Simulation summary

formula	symmetry	system	functional	remark	result
α-cristobalite SiO2(101) surface with 4.9 single silanol groups/nm²	-	reaction O-NbF4* + H2O → O-NbF3(OH)* + HF (co-reactant's ligand exchange; following O-H* + NbF5 → O-NbF4* + HF; the grafted Nb is bonded to one O and one OH of the surface), computational cell spanning 1.63 nm^2	r²SCAN+rVV10	-	final-state Nb–O bond length (new bond) 1.94 Å; final-state H–O bond length (new bond) 0.97 Å
monoclinic HfO2	P21/c	Sc on Hf's site next to interstitial H, charge 0	r2SCAN	-	Bader atomic charge at a single O site (distance to defect centre: 5.3 Å) -1.35 e
Al2O3(1-102) (α phase, clean surface)	-	ordered monolayer of the amine C12H27N (R-NH2 → RNH2*, R = dodecyl), 2-molecule cell, 2.74 molecules/nm²	rev-vdW-DF2	this kind of calculation missed its lab check; such tilts were far too large	tail tilt ⟨θ⟩ from the surface normal 61 deg
In2O3 (Ia-3) with Ta on 1.56% of the In sites (4.8×10²⁰ cm⁻³)	-	periodic array of neutral dopants, site beside 6 O, at the undoped r2SCAN lattice, site symmetry 2, no spin-orbit coupling	r2SCAN	the same calculation in HSE06 missed its lab check; another form is close in energy, and other methods may prefer it	calculated energy gap change of the dopant-free host with an equal number of excess electrons in a homogeneous neutralizing background -0.020 eV; upward shift of the absorption onset energy (pristine host, same electron density, uniform neutralising background) 1.206 eV; electron optical effective mass (undoped host, same electron concentration, jellium background) 0.388 mₑ; unscreened free-carrier plasma energy of the undoped crystal with as many electrons and a uniform neutralising background 1.84 eV